Computed values

Q: What does DFT (LDA) give for monolayer TaOI₂ in the NbOI₂ structure (relaxed from a polar initial structure) (remark: not checked against measurements; it has no polar well)?
A: The lattice constant along the metal-oxygen chain axis is 3.842 Å, the lattice constant along the halogen-bridged axis is 7.345 Å, the thickness between its outer atomic planes is 4.56 Å and the metal dimerization (long minus short metal-metal distance across the halogen bridges) is 1.258 Å.

Q: What does DFT-PBEsol give for single-layer NbOI₂ with the NbOI₂ structure (biaxial strain of +4%, optimized from a polar starting geometry) (remark: not checked against measurements)?
A: The lattice constant along the metal-oxygen chain axis is 4.014 Å, the lattice constant along the halogen-bridged axis is 7.765 Å, the thickness between its outer atomic planes is 4.45 Å, the metal dimerization (long minus short metal-metal distance across the halogen bridges) is 1.271 Å, the in-plane 2D polarization is 188 pC/m and the effective charge of a metal atom over its polar displacement is 8.7 e.